Simulation summary

Sr2PtN2 [I4/mmm] | r²SCAN shifted to the HSE06 gap | theoretical absorption edge offset above Eg 0.24 eV | direct absorption coefficient at 589 nm 31 per μm
InAlIrO₆ [P3̄1c, trigonal], iridium-193 Mössbauer spectra | DFT-r2SCAN | electric quadrupole splitting at the iridium nucleus 0.93 mm/s | EFG Vzz (Ir) 6.01 ×10²¹ V/m² | EFG asymmetry (Ir) 0.04